Task: estimate the HSE06 result for a (110)-cut slab of CdSnSb2 (cadmium tin antimonide) (about 14 Å thick, with Bi for the outermost Sb).
Answer: computed electronic band gap 0.60 eV

Task: estimate the r²SCAN result for a nanosheet of InClBr2 (C2) (2 layers).
Answer: computed electronic band gap 3.63 eV

Task: estimate the r2SCAN+rVV10 result for the (100) facet of MgC2 (magnesium carbide) (P4_2/mnm) (3.9 Å film).
Answer: computed electronic band gap 3.69 eV

Task: estimate the HSE12s result for intermetallic Ti2Ni2Al (P4/mbm).
Answer: computed electronic band gap 0.00 eV

Task: estimate the HSE06 result for the (110) facet of CaLaS2 (calcium lanthanum sulfide) (P4/mmm) (14.3 Å film).
Answer: computed electronic band gap 0.00 eV

Q: What does LDA+SOC give for intermetallic Ti3Pd4In2 (P-3m1)?
A: The computed electronic band gap is 0.00 eV.

Q: What does LDA give for intermetallic CaMgPd (Pnma)?
A: The computed electronic band gap is 0.00 eV.

Q: What does r²SCAN give for a (110)-cut slab of intermetallic ErZn (about 7 Å thick, with Lu for the outermost Er)?
A: The computed electronic band gap is 0.00 eV.

Task: estimate the r2SCAN+D3(BJ) result for a nanosheet of ZrSnSe4 (zirconium tin selenide) (P2/c) (1 layer).
Answer: computed electronic band gap 0.76 eV

Q: What does HSEsol give for Pd5AuAl6 (P2/m)?
A: The computed electronic band gap is 0.00 eV.

Q: What does HSE06 give for Fe2P2O7 (C2/m)?
A: The computed electronic band gap is 0.91 eV.

Task: estimate the WC result for the (010) surface of Cd3Zn2SeTe4 (Imm2) (8.8 Å film).
Answer: computed electronic band gap 1.42 eV

Q: What does r2SCAN+rVV10 give for D023 MgAg3 (100) (6.1 Å film)?
A: The computed electronic band gap is 0.00 eV.

Q: What does PBEsol give for a (001)-cut slab of intermetallic ScZr2Fe (about 8 Å thick (on the ordered crystal's own axes), with Ru for the outermost Fe)?
A: The computed electronic band gap is 0.00 eV.

Q: What does HSE06 give for the (001) facet of CsKO (cesium potassium oxide) (C2/m) (13.5 Å film)?
A: The computed electronic band gap is 1.41 eV.

Q: What does HSE06 give for intermetallic CoNiCu2 (11-20) (R-3m) (6.2 Å film)?
A: The computed electronic band gap is 0.00 eV.